Simulation summary

Ni (Fm-3m, #225), unsupported 1.84-nm-thick nanosheet with (110) faces, made, 15 atomic layers, 300 K, current along [1-10] / r2SCAN on rescaled PBEsol geometries (remark: not checked against measurements) / ballistic Landauer conductance per unit width at μ − E_F = -0.2 eV 33.7 G₀/nm / ballistic Landauer conductance per unit width at μ − E_F = -0.1 eV 34.8 G₀/nm / ballistic Landauer conductance per unit width at μ − E_F = +0.1 eV 36.9 G₀/nm / ballistic Landauer conductance per unit width at μ − E_F = +0.2 eV 37.3 G₀/nm
OsAl (Pm-3m, #221), unsupported 1.95-nm-thick nanosheet with (100) faces, made, 13 atomic layers, both faces Al-terminated, 300 K, current along [010] / PBEsol on rescaled r2SCAN geometries (remark: not checked against measurements) / ballistic Landauer conductance per unit width at μ − E_F = -0.2 eV 28.4 G₀/nm / ballistic Landauer conductance per unit width at μ − E_F = -0.1 eV 27.6 G₀/nm / ballistic Landauer conductance per unit width at μ − E_F = +0.1 eV 24.0 G₀/nm / ballistic Landauer conductance per unit width at μ − E_F = +0.2 eV 21.2 G₀/nm
Cu2Al3 (P-3m1, #164), unsupported 0.78-nm-thick nanosheet with (10-10) faces, made, 7 atomic layers, both faces Al-terminated, 300 K, current along [1-210] / r2SCAN (remark: not checked against measurements) / width-normalized ballistic conductance 9.05 G₀/nm / Sharvin conductance per unit cross section G_Sh/A 0.899 ×10¹⁵ S/m² / area-normalized ballistic conductance relative to bulk 1.64 / conductivity relative to bulk at the same constant relaxation time 1.44
Al3Zr (I4/mmm, #139), unsupported 1.27-nm-thick nanosheet with (110) faces, made, D023 structure, 9 atomic layers, both faces Al-terminated, 300 K, current along [1-10] / PBEsol on rescaled r2SCAN geometries (remark: not checked against measurements) / ballistic Landauer conductance per unit width at μ − E_F = -0.2 eV 4.88 G₀/nm / ballistic Landauer conductance per unit width at μ − E_F = -0.1 eV 4.47 G₀/nm / ballistic Landauer conductance per unit width at μ − E_F = +0.1 eV 4.49 G₀/nm / ballistic Landauer conductance per unit width at μ − E_F = +0.2 eV 4.79 G₀/nm
Ti (P63/mmc), free-standing 0.23 nm thick (0001) film, 1 atomic layer, 300 K, current along [11-20] / RPBE on rescaled r2SCAN geometries (remark: not checked against measurements) / width-normalized ballistic conductance 5.21 G₀/nm / Sharvin conductance per unit cross section G_Sh/A 1.72 ×10¹⁵ S/m² / area-normalized ballistic conductance relative to bulk 2.78 / conductivity relative to bulk at the same constant relaxation time 4.07 / relative contribution of the majority spin channel to the total ballistic conductance 77 %
Pt2Si (I4/mmm, #139), unsupported 0.7-nm-thick nanosheet with (001) faces, made, 5 atomic layers, both faces Si-terminated, 300 K, current along [110] / PBEsol on rescaled r2SCAN geometries (remark: not checked against measurements) / width-normalized ballistic conductance 6.14 G₀/nm / Sharvin conductance per unit cross section G_Sh/A 0.686 ×10¹⁵ S/m² / area-normalized ballistic conductance relative to bulk 1.27 / conductivity relative to bulk at the same constant relaxation time 0.768
OsSi (Pm-3m, #221), unsupported 3.95-nm-thick nanosheet with (110) faces, made, 19 atomic layers, 300 K, current along [1-10] / PBEsol on rescaled r2SCAN geometries (remark: not checked against measurements) / width-normalized ballistic conductance 19.1 G₀/nm / Sharvin conductance per unit cross section G_Sh/A 0.375 ×10¹⁵ S/m² / area-normalized ballistic conductance relative to bulk 0.798 / conductivity relative to bulk at the same constant relaxation time 0.527
Mo3Si (Pm-3n, #223), unsupported 1.41-nm-thick nanosheet with (100) faces, made, 11 atomic layers, both faces Mo/Si-terminated, 300 K, current along the less conductive in-plane <100> axis / r2SCAN (remark: not checked against measurements) / width-normalized ballistic conductance 13.1 G₀/nm / Sharvin conductance per unit cross section G_Sh/A 0.722 ×10¹⁵ S/m² / area-normalized ballistic conductance relative to bulk 0.874 / conductivity relative to bulk at the same constant relaxation time 0.545
MoP (P-6m2, #187), unsupported 1.13-nm-thick nanosheet with (11-20) faces, made, 7 atomic layers, with 5.6 O atoms/nm² adsorbed in an ordered layer on the top face, 300 K, current along [0001] / PBEsol + non-self-consistent spin-orbit coupling on rescaled r2SCAN geometries (remark: not checked against measurements; functionals differ widely on its moments; run without spin, though it may be magnetic) / ballistic Landauer conductance per unit width at μ − E_F = -0.2 eV 7.62 G₀/nm / ballistic Landauer conductance per unit width at μ − E_F = -0.1 eV 6.73 G₀/nm / ballistic Landauer conductance per unit width at μ − E_F = +0.1 eV 7.72 G₀/nm / ballistic Landauer conductance per unit width at μ − E_F = +0.2 eV 6.79 G₀/nm
Re (P6_3/mmc, #194), unsupported 3.11-nm-thick nanosheet with (10-10) faces, made, 26 atomic layers, both faces Re-terminated and cut 0.80 Å above the next layer, 300 K, current along [0001] / PBEsol + non-self-consistent spin-orbit coupling on rescaled r2SCAN geometries (remark: not checked against measurements) / width-normalized ballistic conductance 31.9 G₀/nm / Sharvin conductance per unit cross section G_Sh/A 0.800 ×10¹⁵ S/m² / area-normalized ballistic conductance relative to bulk 0.804 / conductivity relative to bulk at the same constant relaxation time 0.548
Al3Ti (I4/mmm, #139), unsupported 3.21-nm-thick nanosheet with (001) faces, made, D022 structure, 15 atomic layers, both faces Al-terminated, 300 K, current along [010] / RPBE on rescaled r2SCAN geometries (remark: not checked against measurements) / ballistic Landauer conductance per unit width at μ − E_F = -0.2 eV 20.2 G₀/nm / ballistic Landauer conductance per unit width at μ − E_F = -0.1 eV 17.6 G₀/nm / ballistic Landauer conductance per unit width at μ − E_F = +0.1 eV 16.2 G₀/nm / ballistic Landauer conductance per unit width at μ − E_F = +0.2 eV 15.6 G₀/nm
Ag (Fm-3m, #225), unsupported 1.19-nm-thick nanosheet with (111) faces, made, 5 atomic layers, with 6.9 O atoms/nm² adsorbed in an ordered layer on the top face, 300 K, current along [1-21] / PBEsol on rescaled r2SCAN geometries (remark: not checked against measurements) / ballistic Landauer conductance per unit width at μ − E_F = -0.2 eV 8.66 G₀/nm / ballistic Landauer conductance per unit width at μ − E_F = -0.1 eV 8.85 G₀/nm / ballistic Landauer conductance per unit width at μ − E_F = +0.1 eV 10.8 G₀/nm / ballistic Landauer conductance per unit width at μ − E_F = +0.2 eV 9.65 G₀/nm
PdSi (Pnma, #62), unsupported 1.21-nm-thick nanosheet with (010) faces, made, 7 atomic layers, 300 K, current along [001] / r2SCAN (remark: not checked against measurements) / width-normalized ballistic conductance 6.10 G₀/nm / Sharvin conductance per unit cross section G_Sh/A 0.391 ×10¹⁵ S/m² / area-normalized ballistic conductance relative to bulk 0.856 / conductivity relative to bulk at the same constant relaxation time 0.539
Co (P6_3/mmc, #194), unsupported 2.38-nm-thick nanosheet with (0001) faces, made, 12 atomic layers, 300 K, current along [11-20] / PBEsol (remark: not checked against measurements) / ballistic Landauer conductance per unit width at μ − E_F = -0.2 eV 33.6 G₀/nm / ballistic Landauer conductance per unit width at μ − E_F = -0.1 eV 34.2 G₀/nm / ballistic Landauer conductance per unit width at μ − E_F = +0.1 eV 36.7 G₀/nm / ballistic Landauer conductance per unit width at μ − E_F = +0.2 eV 38.1 G₀/nm
NbP (I4_1md, #109), unsupported 0.66-nm-thick nanosheet with (112) faces, made, 6 atomic layers, unlike faces with the top one Nb-terminated, with 3.4 Cl atoms/nm² adsorbed in an ordered layer on the top face, 300 K, current along [1-10] / PBEsol on rescaled r2SCAN geometries (remark: not checked against measurements; functionals differ widely on its moments) / width-normalized ballistic conductance 2.79 G₀/nm / Sharvin conductance per unit cross section G_Sh/A 0.332 ×10¹⁵ S/m² / area-normalized ballistic conductance relative to bulk 4.61 / conductivity relative to bulk at the same constant relaxation time 1.52 / ballistic conductance relative to the clean film along the same crystal direction 0.599
TaN (Fm-3m), free-standing 3.08 nm thick (100) film, 14 atomic layers, 300 K, current along [001] / r2SCAN (remark: not checked against measurements; partly reconstructed from the ideal cut) / width-normalized ballistic conductance 51.1 G₀/nm / Sharvin conductance per unit cross section G_Sh/A 1.29 ×10¹⁵ S/m² / area-normalized ballistic conductance relative to bulk 0.866 / conductivity relative to bulk at the same constant relaxation time 0.760